K2AgVS4 in Fddd, (010) surface, 16.1 Å film / DFT (PBEsol) / electron affinity χ: 4.09 eV